tantalum interstitial in amorphous Ta<sub>36</sub>Si<sub>14</sub>N<sub>50</sub> (largest-void insertion with ionic relaxation, mean of the per-site values) was studied in RPBE on r²SCAN geometries (remark: the same calculation in r2SCAN missed its lab check; a learned potential made the glass; the glass settled further at some sites; other atoms move most in some hops; single hops understate the barrier to diffusion), where its activation energy of the lowest-barrier elementary jump equals 1.99 eV and its solution energy at the saddle point of the lowest-barrier hop, relative to bulk Ta equals 1.79 eV.